Calculated properties

When the initial uptake of pentakis(dimethylamido)tantalum after the inhibitor acetylacetone (enol) (100 Pa; a layer with a one-molecule gap in each cell wherever it stays) on clean Cu(111) surface versus an a-SiO2 surface with 4.1 OH groups per nm² (precursor pressure of 10 Pa) is calculated with transition-state theory on r2SCAN+rVV10 (no better than guessing on published processes) (remark: this method missed its lab check on sticking probabilities; first steps on ideal surfaces, not a film's selectivity; one patch of a glass that a learned potential made; the slab has a lower form; this approach missed its lab check on selectivity; uptake on Cu(111) may be too high), the log10 of the ratio of the uptake rate on Cu(111) to that on SiO2 at 150 °C is -1.4, the log10 of the ratio of the uptake rate on Cu(111) to that on SiO2 at 250 °C is -2.2 and the log10 of the ratio of the uptake rate on Cu(111) to that on SiO2 at 350 °C is -2.7.